{"formula": "MgAg2Sn", "sg": "P4/mmm", "case": "tin-119 Mössbauer spectra", "xc": "r²SCAN", "Sn isomer shift relative to CaSnO3 or SnO2 [mm/s]": 2.42, "Mössbauer quadrupole splitting of tin [mm/s]": 1.03, "electric field gradient (EFG) Vzz at tin nuclei [×10²¹ V/m²]": -12.4, "tin electric field gradient (EFG) asymmetry parameter": 0.00}
{"formula": "ScZnInSn", "sg": "Pmmm", "case": "tin-119 Mössbauer spectra", "xc": "r²SCAN", "Sn isomer shift relative to CaSnO3 or SnO2 [mm/s]": 2.11, "Mössbauer quadrupole splitting of tin [mm/s]": -1.65, "electric field gradient (EFG) Vzz at tin nuclei [×10²¹ V/m²]": 19.7, "tin electric field gradient (EFG) asymmetry parameter": 0.19}